DFT results

According to HISS, monoclinic tantalum tungsten oxide (Ta2WO8) (Cm) (+2.25% (001) biaxial strain) has a volume of 14.1 Å³ per atom. At the DFT (PBEsol) level, tetragonal copper silicide (Cu3Si) (I4/mmm) shows a volume of 11.5 Å³ per atom.